{"compound": "complex of one oxygen vacancy and 2 fluorine atoms near the interface of orthorhombic-phase HfO2(100) on amorphous SiO2", "system": "0.3 Å deep in the o-phase HfO2, relative to interface 1", "method": "HISS", "remark": "one site in one model; a metastable level in HSE06; the same calculation in HSE06 missed its lab check", "trap level E_t(+1/0) referenced to E_V of orthorhombic HfO2 [eV]": 1.70}